* LiSrSF (P4/nmm): DFT-r2SCAN computed direct band gap 4.21 eV
* AlNa₃P₂ (Ibam): LAK computed direct band gap 2.42 eV
* MgLi₂SiO₄ (Pc): DFT-PBEsol computed direct band gap 5.08 eV
* MnHgK₂F₆ (Fm3̄m): DFT-r2SCAN computed direct band gap 0.24 eV
* HfK₂I₆ (C2/m): DFT-HSE06 computed direct band gap 3.13 eV
* LuBi2O4Br (P4/mmm): vdW-DF-cx computed direct band gap 1.58 eV
* ullmannite-type IrSbSe (P213): DFT-HSE06 computed direct band gap 2.06 eV
* CrMn₂RbO₆ (C2/m): DFT-r2SCAN computed direct band gap 0.74 eV
* PdTeCl (Pmmn): HSEsol computed direct band gap 1.32 eV, computed Eg (with SOC) 0.90 eV, theoretical density 5.61 g/cm^3, formation energy ΔEcp relative to the most competing phases 22 meV atom⁻¹
* K2Sn2S5 (C2/c): DFT-PBE computed direct band gap 1.61 eV
* BiCsS₂ (R3̄m): r2SCAN+rVV10 computed direct band gap 1.97 eV; vs expt.: BiCsS2 (β, CsSbS2 type, P21/c): band gap 1.43 eV
* GeAs₂S₅ (P2₁): DFT-HSE06 computed direct band gap 3.35 eV
* Cu₅Tl₂O₈ (Immm): DFT-r2SCAN computed direct band gap 0.23 eV
* PtBaCl₆ (F4̄3m): DFT-HSE06 computed direct band gap 3.01 eV
* CsNaCdTe2 (Cmme): HSEsol computed direct band gap 2.43 eV, theoretical density 4.75 g/cm^3, formation energy ΔEcp relative to the most competing phases -13 meV atom⁻¹
* KF (F4̄3m): DFT-PBE computed direct band gap 5.24 eV; vs expt.: KF (Fm-3m): band gap 11.0 eV